Simulation summary

mBEEF gives the (110) face of AgCu2 (I4/mmm, #139) (3.8 Å thick) a density of states N(E) averaged over approximately EF ± 0.2 eV of 0.321 states/eV per atom.
DFT (LDA) predicts that ScAlN2 (Pm, #6) has a calculated widest DOS gap near the Fermi level EF of 3.038 eV and a calculated E_gap (HOMO-LUMO) of 3.038 eV.
hybrid DFT (HSE06) predicts that the (100) face of Co2Zn2Ga (P4/mbm, #127) (5.9 Å thick) (remark: doubtful) has a workfunction of 4.0 eV.
DFT-PBEsol predicts that a neutral Te vacancy (site 3 of 3) in Ge8S3Te5 (Cm) (32-atom cell) has a calculated widest DOS gap near the Fermi level EF of 0.273 eV and a calculated E_gap (HOMO-LUMO) of 0.273 eV.
hybrid DFT (HSE06) predicts that Cu2In2SiGeSe8 (C2, #5) has a volume per atom of 26 Å³ per atom.
r2SCAN+rVV10 gives NbPd2 (Immm, #71) a density of states N(E) averaged over approximately EF ± 0.4 eV of 0.609 states/eV per atom.
PET-MAD-S 1.6 (machine-learned potential) predicts that a Se_{C} center in 211 MAX phase Nb2AlC (1/8 substitution) has a substitution energy of 3.9 eV.
hybrid DFT (HSE06) gives Zn substituting for Cr in Cr3Ge (Pm-3n) (1 in 24) a substitution energy of 0.7 eV.
hybrid DFT (HSE06) gives Ir4Rh (I4/m, #87) (remark: doubtful: it includes the strain energy of another functional's geometry) a formation energy from the elements of 0.0 eV per atom.
DFT-PBEsol predicts that a Zr_{Ta} center in TaW4Mo (P21/m, #11) (1/4 substitution) has a density of states N(E) averaged over approximately EF ± 0.4 eV of 0.435 states/eV per atom.
HISS predicts that the (110) face of Heusler YCu2In (6.9 Å thick) has a density of states N(E) averaged over approximately EF ± 0.2 eV of 0.415 states/eV per atom.
DFT (r2SCAN) predicts that the (100) surface of SrPdP (I41md) (6.3 Å film) has a workfunction of 3.6 eV.